compound	functional	remark	result
C6H6* → cyclo[CCHCHCHCHCH]* + H* on the Rh(111) surface	harmonic transition-state theory on RPBE//rev-vdW-DF2	-	lg(k_fwd/s⁻¹) at 200 °C 2.2; lg(k_fwd/s⁻¹) at 300 °C 4.2; lg(k_fwd/s⁻¹) at 400 °C 5.6; log10 of the reverse reaction rate per site in s⁻¹ at unit coverages and 300 °C 8.9; common logarithm of the reaction probability per molecule striking the surface from the gas at 300 °C -8.1
splitting of adsorbed SiCl2OH into adsorbed SiClOH and one chlorine adatom on the silicon-terminated (10-11) plane of hexagonal MoSi2	harmonic transition-state theory on optB88-vdW//rev-vdW-DF2	the same calculation in rev-vdW-DF2 missed its lab check on barriers	lg(k_fwd/s⁻¹) at 200 °C 8.6; lg(k_fwd/s⁻¹) at 300 °C 9.4; lg(k_fwd/s⁻¹) at 400 °C 9.9; log10 of the reverse reaction rate per site in s⁻¹ at unit coverages and 300 °C 7.1
dissociation of adsorbed Ti(NH)F4 into adsorbed Ti(NH)F3 and F on the N/Ti-terminated TiN(100) surface	harmonic transition-state theory on RPBE//rev-vdW-DF2	-	lg(k_fwd/s⁻¹) at 200 °C 0.8; lg(k_fwd/s⁻¹) at 300 °C 3.0; lg(k_fwd/s⁻¹) at 400 °C 4.4; log10 of the reverse reaction rate per site in s⁻¹ at unit coverages and 300 °C 3.5
bond scission of adsorbed COH that gives CO* and H* on molybdenum (111)	harmonic transition-state theory on RPBE//rev-vdW-DF2	-	lg(k_fwd/s⁻¹) at 200 °C 10.6; lg(k_fwd/s⁻¹) at 300 °C 11.1; lg(k_fwd/s⁻¹) at 400 °C 11.4; log10 of the reverse reaction rate per site in s⁻¹ at unit coverages and 300 °C 0.7